First-principles data

At the PET-MAD-S 1.6 (machine-learned potential) level, monoclinic Sc5Sn4 (C2/m) shows a G_VRH of 43.74 GPa, a polycrystalline Young's modulus (Hill) of 109.0 GPa, a Poisson's ratio νH in the Hill approximation of 0.246, a polycrystalline longitudinal sound velocity of 4.785 km s⁻¹, a vt (polycrystal) of 2.778 km s⁻¹ and a θD^el of 323.8 K.
At the LDA level, hexagonal CeNi3B2 (P6/mmm) (remark: doubtful: it includes the strain energy of another functional's geometry) shows an enthalpy of formation of -0.4 eV per atom.